[r2SCAN+rVV10] bare GaAs(001)-c(4×4)α, neutral Sb atom on As's site, surface supercell of 1.28 nm²: avg. Sb-host bond length (top atomic layer) = 2.67 Å, mean length of the Sb atom's bonds to the host (in the second atomic layer (a fourfold site)) = 2.64 Å, mean length of the Sb atom's bonds to the host (in the second atomic layer (a fourfold site next to two anions)) = 2.66 Å, mean length of the Sb atom's bonds to the host (in the second atomic layer (a threefold site)) = 2.63 Å, mean length of the Sb atom's bonds to the host (in the second atomic layer (a threefold site next to one anion)) = 2.65 Å, mean length of the Sb atom's bonds to the host (in the fourth atomic layer) = 2.60 Å
[r2SCAN+rVV10] H-terminated Si(111), neutral Sb atom on Si's site, surface supercell of 1.15 nm²: avg. Sb-host bond length (top atomic layer) = 2.55 Å, mean Sb–host bond distance with Sb in the 2nd atomic layer = 2.56 Å, ⟨d(Sb–host)⟩ for Sb in atomic layer 3 = 2.56 Å, mean length of the Sb atom's bonds to the host (in the fourth atomic layer) = 2.55 Å, mean length of the Sb atom's bonds to the host (in the eighth atomic layer) = 2.55 Å, mean length of the Sb atom's bonds to the host (in the top atomic layer, without that site's H) = 2.58 Å